crystal & system & functional & remark & net Ru atom uptake per ALD cycle at 100 °C [atoms/nm²] \\
\hline
thermal ALD cycle Ru(Me-amd)2(CO)2 / purge / NH3 / purge for Ru on Ru(10-15) & doses: 10 Pa for 2 s then 100 Pa for 10 s, with 5 s purges, Me-amd: N,N'-dimethylacetamidinate & a mean-field microkinetic model on r2SCAN+rVV10//rev-vdW-DF2 (worse than guessing on published processes) & this model missed its lab check; every site acts as a step edge in the model; the precursor already loosens a ligand as it lands; the model has no sink for the precursor's carbon, so any that stays limits growth; no growth of Ru, with solid C favoured; that may be false, as this functional puts deposition too far uphill; not yet steady & 0.030 \\